DFT results

Q: What does transition-state theory on r²SCAN+rVV10 give for a single Co adatom on Ta(110) with Pt in a quarter of its top layer (remark: not checked against measurements; the added element's arrangement is assumed; the prefactor is assumed, and may be tenfold off)?
A: The rate per path of exchange with a surface atom (25 °C) is 0.00010 s⁻¹, the rate per path of exchange with a surface atom (100 °C) is 0.23 s⁻¹, the rate per path of exchange with a surface atom (250 °C) is 1600 s⁻¹ and the rate per path of exchange with a surface atom (400 °C) is 210000 s⁻¹.

Task: estimate the transition-state theory on RPBE with r²SCAN+rVV10's prefactor result for a single W adatom on the Cu(111) surface whose outermost layer is one-quarter In (remark: not checked against measurements; the adatom is metastable, as it's lower once it enters or rearranges the surface; functionals disagree on its spin; the added element's arrangement is assumed; the prefactor is assumed, and may be tenfold off).
Answer: rate per path of exchange with a surface atom (25 °C) 18 s⁻¹, rate per path of exchange with a surface atom (100 °C) 2900 s⁻¹, rate per path of exchange with a surface atom (250 °C) 970000 s⁻¹ and rate per path of exchange with a surface atom (400 °C) 2.4e+07 s⁻¹